{"compound": "Ni2CuSn2", "space_group": "P3m1", "system": "on the lattice of Ni2AuSn2", "method": "DFT-LDA", "density of states N(E) averaged over approximately EF ± 0.2 eV [states/eV per atom]": 0.383}
{"compound": "manganese germanium nitride (MnGeN2)", "space_group": "No. 166", "method": "v2-sregTM", "remark": "not the ground state", "magnetic moment [Bohr magnetons per atom]": 0.00}